Calculated properties

compound	method	γ_surf [J/m^2]
(120)-oriented perovskite samarium tantalum oxynitride surface	r²SCAN+rVV10	1.90